Simulation summary

| compound | symmetry | case | theory | result |
|---|---|---|---|---|
| TiCr6P4 | P-6m2 | As substituting for P (6-fold site), 25% As | WC | electronic density of states near the Fermi level (within about 0.4 eV) 1.002 states/eV per atom; spin polarisation near the Fermi level 2.98 %; net spin magnetic moment per cell 0.365 μ_B; maximum site-projected spin moment 0.397 μ_B |
| 1T-HfTe2 | P-3m1, No. 164 | iridium incorporated on the hafnium sublattice (Ir_Hf), 1 in 9 | LDA | electronic density of states near the Fermi level (within about 0.4 eV) 0.284 states/eV per atom |
| SrMg2Sn2 | Cmme | Pb substituting for Sn (4-fold site), 1 in 12 | PBEsol | electronic density of states near the Fermi level (within about 0.4 eV) 0.217 states/eV per atom |
| TiAl3-type Pd3In | I4/mmm | Lu substituting for Pd (site 1 of 2), 16.7% Lu | r2SCAN | electronic density of states near the Fermi level (within about 0.4 eV) 0.382 states/eV per atom |
| Nb11ReAl4 | Immm, No. 71 | close pair | r2SCAN | electronic density of states near the Fermi level (within about 0.4 eV) 1.044 states/eV per atom; pairwise interaction energy ΔE_int (positive = repulsive) -0.018 eV |
| Pd5Au2Te | C2/m, No. 12 | - | PBEsol | electronic density of states near the Fermi level (within about 0.4 eV) 0.658 states/eV per atom |
| Nb3AsSe3 | P6_3/m, No. 176 | - | PBEsol | electronic density of states near the Fermi level (within about 0.4 eV) 0.430 states/eV per atom |
| V2MoMn | P4/mmm, No. 123 | - | HSEsol | electronic density of states near the Fermi level (within about 0.4 eV) 0.463 states/eV per atom |